Mg2SnSiO6 in R3, +3% biaxial strain in the (0001) plane, other dimensions held by PBEsol+D3(BJ) (remark: doubtful) -> hole mass (harmonic mean over directions) 2.456 m_e
ordered Sn0.5Ge0.5OS in Cmmm, fixed PbGeO2S2 cell by PBE+D3 -> density of states within about 0.2 eV of the Fermi level 0.416 states/eV per atom
ZrWC2 in P4/mmm by PBE -> volume 11.5 Å³/atom
ordered In0.5Al0.5N in Cm by PBEsol -> density 5.510 g/cm³, mean distance to the nearest neighbour 1.959 Å, lattice constant a 12.12 Å, lattice constant b 3.307 Å, lattice constant c 5.770 Å, β of the conventional cell 117.8 °
ZnGeTi2O6 in R3, (0001)-plane biaxial strain: -3% by mBJ (remark: doubtful) -> mean electron mass 3.21 m_e
PbSiCS in R3m, P = 2 GPa by GLLB-SC -> computed band gap 1.52 eV
SbGaSe2Te in R3m by vdW-DF-C09 (remark: doubtful: it includes the strain energy of another functional's geometry) -> energy of formation -0.29 eV/atom
InGa2N3 in Cm, -2% biaxial strain in the (100) plane by GFN1-xTB (tight binding) -> energy relative to the unstrained cell 5.341 meV/atom, mean in-plane stress, positive in tension -3.054 GPa